DFT results

We ran CCSD(T) with measured sublimation enthalpies on the reaction MoH2Cp2(g) + 2 CH3CH(CH3)OH(g) → Mo(s) + 2 cyclo[CH2CH2CH2CHCH](g) + 2 CH3C(CH3)O(g) and found that its ΔrH(298 K) is -0.93 eV.
When the reaction Nb(N(CH3)2)5(g) + 2 SiH3CH3(g) → NbSi2(s) + 5 CH3NCH2(g) + 9/2 H2(g) + 2 CH4(g) is calculated with ωB97M-V with measured sublimation enthalpies and rev-vdW-DF2's formation energy of the solid (remark: this method missed its lab check), the ΔrH(298 K) is 2.75 eV.
We ran ωB97M(2) with measured sublimation enthalpies on the reaction Ru(acac)3(g) + [Al(N(CH3)2)3]2(g) → Ru(s) + 2 Al(N(CH3)2)2(acac)(g) + Hacac(g) + 2 CH3NCH2(g) + 1/2 H2(g) (Hacac: acetylacetone (enol), acac: acetylacetonate) (remark: the same calculation in ωB97M-V missed its lab check) and found that its ΔrH(298 K) is 0.06 eV.
When the reaction Ir(CH2CHCH2)3(g) + 9 (CH3)2NNH2(g) → Ir(s) + 9 CH3NCH2(g) + 9 HCN(g) + 33/2 H2(g) is calculated with ωB97M(2) with measured sublimation enthalpies (remark: the same calculation in ωB97M-V missed its lab check), the ΔrH(298 K) is 11.25 eV.
When the reaction NiCp2(g) + 2 SiH4(g) → NiSi2(s) + 2 CpH(g) + 3 H2(g) is calculated with CCSD(T) with measured sublimation enthalpies and rev-vdW-DF2's formation energy of the solid, the ΔrH(298 K) is -1.75 eV.
When the reaction Rh(acac)3(g) + 9 Zn(C2H5)2(g) → Rh(s) + 9 Zn(g) + 45/2 C2H4(g) + 6 CO(g) + 21/2 H2(g) (acac: acetylacetonate) is calculated with ωB97M(2) with measured sublimation enthalpies (remark: the same calculation in ωB97M-V missed its lab check), the ΔrH(298 K) is 26.28 eV.
When the reaction 2 MoOCl4(g) + 7/2 SiH3N(CH3)2(g) → MoSi2(s) + MoO2Cl2(g) + 3/2 SiCl4(g) + 7/2 CH3NCH2(g) + 7 H2(g) is calculated with CCSD(T) with measured sublimation enthalpies and rev-vdW-DF2's formation energy of the solid, the ΔrH(298 K) is -3.01 eV.
We ran ωB97M-V with measured sublimation enthalpies and rev-vdW-DF2's formation energy of the solid on the reaction TiBr4(g) + 2 SiHCl3(g) + 2 H2(g) → TiSi(s) + SiCl4(g) + 4 HBr(g) + 2 HCl(g) (remark: this method missed its lab check) and found that its ΔrH(298 K) is 3.57 eV.
When the reaction 2 Co(EtCp)2(g) + 9 Al(CH3)3(g) + 47/2 H2(g) → Co2Al9(s) + 14 C2H4(g) + 27 CH4(g) is calculated with ωB97M(2) with measured sublimation enthalpies and rev-vdW-DF2's formation energy of the solid (remark: the same calculation in ωB97M-V missed its lab check), the ΔrH(298 K) is -12.51 eV.
When the reaction Ir(acac)(CO)2(g) + 2 AlCl3(g) + 2 H2(g) → IrAl(s) + Al(acac)Cl2(g) + 2 CO(g) + 4 HCl(g) (acac: acetylacetonate) is calculated with CCSD(T) with measured sublimation enthalpies and rev-vdW-DF2's formation energy of the solid, the ΔrH(298 K) is 0.70 eV.
We ran ωB97M-V with measured sublimation enthalpies and rev-vdW-DF2's formation energy of the solid on the reaction Ni(CH2CHCH2)Cp(g) + SiH2I2(g) → NiSi(s) + 8/5 CpH(g) + 1/5 H2(g) + 2 HI(g) (remark: this method missed its lab check) and found that its ΔrH(298 K) is -0.80 eV.
When the reaction 2 TaCl5(g) + 13/2 [AlH(CH3)2]2(g) → Ta2Al(s) + 5 Al(CH3)3(g) + 4 Al(CH3)2Cl(g) + 3 Al(CH3)Cl2(g) + 13/2 H2(g) is calculated with ωB97M(2) with measured sublimation enthalpies and rev-vdW-DF2's formation energy of the solid (remark: the same calculation in ωB97M-V missed its lab check), the ΔrH(298 K) is -0.92 eV.
When the reaction Cu(hfac)2(g) + 2 Al(C2H5)3(g) → CuAl2(s) + 3/2 CF3CHCHC(CF3)O(g) + 6 C2H4(g) + HCHO(g) + 3/2 CO(g) + 3 HF(g) (hfac: hexafluoroacetylacetonate) is calculated with ωB97M-V with measured sublimation enthalpies and rev-vdW-DF2's formation energy of the solid (remark: this method missed its lab check), the ΔrH(298 K) is 4.41 eV.
We ran ωB97M(2) with measured sublimation enthalpies and rev-vdW-DF2's formation energy of the solid on the reaction Ni(EtCp)2(g) + 3 AlH3(N(CH3)3)(g) → NiAl3(s) + 2 cyclo[C(CHCH3)CHCHCHCH](g) + 3 N(CH3)3(g) + 11/2 H2(g) (remark: the same calculation in ωB97M-V missed its lab check) and found that its ΔrH(298 K) is 1.34 eV.